Calculated properties

Tc-doped 2H-WS$_{2}$ (P63/mmc) with 4.17% of W sites substituted (7.7×10²⁰ cm⁻³), bulk layered host, neutral dopants in periodic supercell geometry, lattice held at undoped r2SCAN+rVV10 values, site sym. mm2, w/o SOC
functional: TASK on r2SCAN+rVV10 geometries
remark: not checked against measurements; another form is close in energy, and other methods may prefer it
computed ε̄_d(maj) − E$_{V}$ of the in-gap Tc d level, majority spin: 0.81 eV
computed bottom of the majority-spin Tc d level in the gap, above the valence band edge: 0.63 eV
computed top of the majority-spin-channel Tc d defect band in the gap, referenced to the VBM: 0.88 eV
occupation of the majority-spin Tc d level in the band gap: 100 %
fraction on Tc of the majority-spin Tc d level in the gap: 34 %